{"compound": "Ta2Mo3C2N3", "space_group": "P3m1", "method": "MACE-MPA-0 (machine-learned potential)", "K_0 [GPa]": 345}
{"compound": "Ti2Ta2W2C3", "space_group": "C2/m", "method": "MACE-MPA-0 (machine-learned potential)", "K_0 [GPa]": 257}
{"compound": "KAlTe2", "space_group": "P42/m", "method": "SevenNet-l3i5+D3(BJ) (machine-learned potential)", "K_0 [GPa]": 7}
{"compound": "Cd4Zn2Se5Te", "space_group": "P3m1", "method": "Stillinger-Weber (force field)", "K_0 [GPa]": 57}
{"compound": "YScS", "space_group": "P4/nmm", "method": "PBEsol", "K_0 [GPa]": 87}
{"compound": "TiNbCo2Cu", "space_group": "P42/mnm", "method": "PET-OMat-S (machine-learned potential)", "K_0 [GPa]": 168}
{"compound": "ordered Sn0.5Ge0.5Se0.25Te0.75", "space_group": "I4/mmm", "method": "PET-OMAD-S (machine-learned potential)", "K_0 [GPa]": 50}
{"compound": "TlBi2", "space_group": "P6/mmm", "method": "PBEsol", "K_0 [GPa]": 48}
{"compound": "CdSe", "space_group": "P63/mmc", "system": "C2/m before relaxation", "method": "r²SCAN+D3(BJ)", "K_0 [GPa]": 57, "experimental value": "CdSe (P63mc): bulk modulus = 55 GPa"}
{"compound": "Sr6TaO8", "space_group": "Fm-3m", "method": "SevenNet-l3i5 (machine-learned potential)", "K_0 [GPa]": 73}
{"compound": "Nb2TaVGe2", "space_group": "Immm", "method": "MACE-MPA-0 (machine-learned potential)", "K_0 [GPa]": 175}
{"compound": "Ni5SnAs2", "space_group": "Immm", "method": "MACE-MPA-0 (machine-learned potential)", "K_0 [GPa]": 135}
{"compound": "NaTlIn2ICl3", "space_group": "Pm", "method": "PET-OMat-S (machine-learned potential)", "K_0 [GPa]": 9}
{"compound": "RbGdSeS", "space_group": "P2/m", "system": "lattice parameters set to CsGdSeS values", "method": "r²SCAN", "K_0 [GPa]": 30}
{"compound": "Ti2NbAl", "space_group": "P4/mmm", "method": "PBEsol", "K_0 [GPa]": 129}
{"compound": "RaSb2O6", "space_group": "P-31m", "method": "PET-MAD-S 1.6 (machine-learned potential)", "K_0 [GPa]": 87}
{"compound": "Nb6Sn2As", "space_group": "P-62m", "method": "PBEsol", "K_0 [GPa]": 170}
{"compound": "ordered MgP0.5As1.5", "space_group": "Cmc21", "method": "GAM", "K_0 [GPa]": 46}
{"compound": "ScAl3S4F4", "space_group": "P3m1", "method": "SevenNet-0+D3(BJ) (machine-learned potential)", "K_0 [GPa]": 29}
{"compound": "Nb3TiB2Sn2", "space_group": "P3m1", "method": "PBEsol", "K_0 [GPa]": 154}
{"compound": "Mn3Si", "space_group": "Pm-3m", "system": "lattice parameters set to Mn3Ge values", "method": "r²SCAN", "K_0 [GPa]": 99}
{"compound": "ordered Ag2Te0.5Se2.5", "space_group": "I4/m", "method": "MACE-MPA-0 (machine-learned potential)", "K_0 [GPa]": 49}
{"compound": "HfRh4Ag2Si", "space_group": "P4/mmm", "method": "MACE-MPA-0 (machine-learned potential)", "K_0 [GPa]": 188}
{"compound": "BeCo2Si", "space_group": "P4/mmm", "method": "r²SCAN", "K_0 [GPa]": 240}